Calculated properties

When LaIrS3 (lanthanum iridium sulfide) [Pnma] is calculated with HSE06, the calculated smallest direct band-gap energy E_g,dir is 1.58 eV and the calculated band gap with SOC is 1.46 eV.

We ran r2SCAN+D4 on antimony sulphoiodide [P-3m1] and found that its calculated smallest direct band-gap energy E_g,dir is 1.64 eV. Experimentally, SbSI (phase not stated) has a smallest direct gap of 2.03 eV (thermoabsorption).

When Li3Cu2Al5S10 (lithium copper aluminum sulfide) [Pna2_1] is calculated with r²SCAN, the calculated smallest direct band-gap energy E_g,dir is 2.83 eV.

We ran HSE06 on ZnBe2S3 (zinc beryllium sulfide) [P6_1] and found that its calculated smallest direct band-gap energy E_g,dir is 4.88 eV.

We ran HSE06 on Ca10(AsO4)6(O2) [P-3] and found that its calculated smallest direct band-gap energy E_g,dir is 4.50 eV, its calculated band gap with SOC is 4.48 eV, its ρ is 3.67 g/cm^3 and its ΔE vs. competing phases is -5 meV/atom.

We ran HSE06 on Ba2ZrNbO6 (barium zirconium niobium oxide) [R3] and found that its calculated smallest direct band-gap energy E_g,dir is 2.21 eV.

When Ca2CoMnSi2O10 [P-1] is calculated with HSE06, the calculated smallest direct band-gap energy E_g,dir is 2.03 eV.

When NaSn2I5 (sodium tin iodide) [Pbam] is calculated with HSE06+D3, the calculated smallest direct band-gap energy E_g,dir is 2.34 eV, the calculated band gap with SOC is 2.06 eV, the ρ is 5.22 g/cm^3 and the ΔE vs. competing phases is 39 meV/atom.